zincblende Si0.5Ge0.5, -2.4% axial strain in the [001] direction by HSE06 → theoretical E_gap 0.73 eV [experimental value: Si0.5Ge0.5 (alloy, amorphous): optical gap 1.45 eV (film, hydrogenated a-Si,Ge:H, about 50 at.% Ge, glow discharge, Tauc plot)]